DFT (r2SCAN) run on Ti3Mg2O8 (P4332, cubic), (210)-oriented surface finished: surface energy = 1.13 J/m2